Computed values

Formula	System	Functional	Remark	log k (base 10, k in s⁻¹) for the surface reaction from the adsorbed state at 250 °C
a-HfO2 with an OH site density of 6.7 sites/nm²	reaction Hf(NMe2)4 → HfC8H24N4(H)* (in which the surface's O-H bond parts, with what it took from the surface in brackets; Hf(NMe2)4 = tetrakis(dimethylamido)hafnium) at a full inhibitor layer of (dimethylamino)dimethyl(3,3,3-trifluoropropyl)silane (bound by SiMe2(C2H4CF3)(NMe2) + H* → SiC5H10F3* + C2H7N; 1.7 per nm²), 1.19 nm² supercell, gas pressure 10 Pa	transition-state theory on ωB97M-V//r2SCAN+rVV10	not checked against measurements; one patch of a glass that a learned potential made; with estimated vibrations	2.5